With r2SCAN meta-GGA, we obtain for Ir on Ga's site in wurtzite GaN (space group P63mc) (charge +2) an on-site force constant of Ir (softest direction) of 19.4 eV/Å², an on-site force constant of Ir (intermediate direction) of 23.2 eV/Å² and an on-site force constant of Ir (stiffest direction) of 23.2 eV/Å².
With r2SCAN meta-GGA, we obtain for Ir on C's site in 4H-SiC (space group P63mc) (4H polytype, quasi-cubic (k) C site, charge +1) an on-site force constant of Ir (softest direction) of 29.7 eV/Å², an on-site force constant of Ir (intermediate direction) of 29.7 eV/Å² and an on-site force constant of Ir (stiffest direction) of 29.8 eV/Å².